Computed values

a-InGaZnO (In:Ga:Zn = 4:1:1), O atom (bonded to 4 In at 2.07 to 2.32 Å), defect-free, melt-quenched sample 3 by r²SCAN (remark: such values missed their lab check; a learned potential made the glass) => NQCC C_Q for ¹⁷O -2.69 MHz, EFG asymmetry parameter η 0.39
a-InGaZnO (In:Ga:Zn = 5:1:6), O atom (bonded to 1 In, 1 Ga and 2 Zn at 1.88 to 2.29 Å), defect-free, melt-quenched sample 3 by r²SCAN with semicore states (remark: such values missed their lab check; a learned potential made the glass) => NQCC C_Q for ¹⁷O -2.04 MHz
a-InGaZnO (In:Ga:Zn = 10:1:1), O atom (bonded to 3 In and 1 Ga; 3.32 Å from the defect) at interstitial H (charge -1; as H on metal; nearest metals In at 1.8 Å, In at 2.7 Å, In at 2.7 Å, In at 3.1 Å and In at 3.1 Å) by r²SCAN (remark: such values missed their lab check; a learned potential made the glass; usually not the lowest form at this charge) => NQCC C_Q for ¹⁷O 2.08 MHz, EFG asymmetry parameter η 0.72
a-InGaZnO (In:Ga:Zn = 3:1:2), O atom (bonded to 2 In and 2 Ga at 1.86 to 2.52 Å), defect-free, melt-quenched sample 3 by r²SCAN with semicore states (remark: such values missed their lab check; a learned potential made the glass) => NQCC C_Q for ¹⁷O 3.73 MHz
a-InGaZnO4, O atom (bonded to 1 In, 1 Ga and 1 Zn; 3.76 Å from the defect) at an O vacancy (charge +2; the missing O was bonded to 1 Ga and 3 Zn; nearest metals Zn at 2.1 Å, Zn at 2.1 Å, Ga at 2.1 Å, Zn at 2.3 Å and Ga at 3.1 Å) by LAK on r²SCAN geometries (remark: such values missed their lab check; a learned potential made the glass) => NQCC C_Q for ¹⁷O -3.71 MHz
amorphous In-Ga oxide (In:Ga = 1:5), O atom (bonded to 2 In and 1 Ga; 3.99 Å from the defect) at an O vacancy (charge +2; the missing O was bonded to 1 In and 3 Ga; nearest metals In at 2.0 Å, Ga at 2.2 Å, Ga at 2.4 Å, Ga at 2.8 Å and Ga at 3.3 Å) by LAK on r²SCAN geometries (remark: such values missed their lab check; a learned potential made the glass; includes a lasting rearrangement of the glass) => NQCC C_Q for ¹⁷O 5.36 MHz
amorphous In-Zn mixed oxide with a molar In-to-Zn ratio of 1:3, O atom (bonded to 1 In and 3 Zn; 3.16 Å from the defect) at an O vacancy (charge 0; the missing O was bonded to 1 In and 3 Zn; nearest metals Zn at 1.4 Å, Zn at 1.8 Å, In at 2.0 Å, Zn at 2.5 Å and Zn at 3.1 Å) by r²SCAN (remark: such values missed their lab check; a learned potential made the glass; the structure isn't a minimum in HSE06) => NQCC C_Q for ¹⁷O 2.72 MHz, EFG asymmetry parameter η 0.64
amorphous In-Zn oxide (In:Zn = 1:1), O atom (bonded to 2 In and 2 Zn; 2.79 Å from the defect) at an O vacancy holding two H (charge +2; as one H on metal and a hydroxyl; the missing O was bonded to 2 In and 1 Zn; nearest metals Zn at 1.9 Å, In at 2.0 Å, In at 2.3 Å, In at 3.2 Å and In at 3.4 Å) by r²SCAN (remark: such values missed their lab check; a learned potential made the glass; the sign means little, as η is near 1) => NQCC C_Q for ¹⁷O -2.59 MHz, EFG asymmetry parameter η 0.98